Computed values

AuLa$_{2}$LiO$_{6}$ [R-3] by r²SCAN -> net magnetic moment 0.00 μB per atom
CuO [P6$_{2}$22] by GGA-PBE -> net magnetic moment 0.00 μB per atom
Li$_{5}$O$_{8}$V$_{3}$ [C2] by r2SCAN+U (remark: the magnetic order is undecided) -> net magnetic moment 0.00 μB per atom
AsK$_{3}$O$_{4}$ [I-43m] by HSE -> net magnetic moment 0.00 μB per atom
In$_{2}$Nb$_{2}$S$_{3}$Tl$_{13}$ [P-6m2] by r²SCAN -> net magnetic moment 0.00 μB per atom
Ag$_{3}$F$_{3}$O$_{3}$W [R3] by r²SCAN -> net magnetic moment 0.00 μB per atom
Cl$_{5}$HMo$_{2}$O [Pm] by r2SCAN+rVV10 -> net magnetic moment 0.44 μB per atom
Sc6NiSi2 [I4/mcm] by GGA-PBE -> net magnetic moment 0.00 μB per atom
Cl$_{3}$O$_{4}$Y [I-4m2] by r2SCANh -> net magnetic moment 0.00 μB per atom
InMnO$_{5}$Sr$_{2}$ [Ima2] by r2SCAN+U (remark: the magnetic order is undecided) -> net magnetic moment 0.44 μB per atom
CsOsO4 [I41/a] by r²SCAN -> net magnetic moment 0.00 μB per atom
Cu2HgBr4 [I-42m] by r2SCAN+rVV10 -> net magnetic moment 0.00 μB per atom
SmBi [Fm-3m] by r²SCAN (remark: 4f moments left out) -> net magnetic moment 0.00 μB per atom
F$_{6}$SrTh [P-6] by PBE0 -> net magnetic moment 0.00 μB per atom
CoF$_{11}$NaZr$_{2}$ [C2/m] by r2SCAN+U (remark: the magnetic order is undecided) -> net magnetic moment 0.20 μB per atom
RhPt3Zn4 [P4/mmm] by r²SCAN -> net magnetic moment 0.00 μB per atom
BGeY [I4$_{1}$md] by r²SCAN -> net magnetic moment 0.00 μB per atom
SrMnSbAs [Imm2] by r2SCAN+rVV10 -> net magnetic moment 0.00 μB per atom
K2U3O9 [P4mm] by r²SCAN -> net magnetic moment 0.00 μB per atom
B$_{6}$Pr [Pm-3m] by GGA-PBE (remark: 4f moments left out) -> net magnetic moment 0.00 μB per atom
Ag4SeS [Amm2] by r²SCAN -> net magnetic moment 0.00 μB per atom
B$_{4}$EuNi$_{2}$Ru$_{2}$ [P4$_{2}$mc] by GGA-PBE -> net magnetic moment 0.00 μB per atom
NaNbSe2 [P63/mmc] by r2SCAN+rVV10 -> net magnetic moment 0.00 μB per atom
BBa$_{5}$Fe$_{11}$O$_{23}$ [P1] by r²SCAN -> net magnetic moment 0.12 μB per atom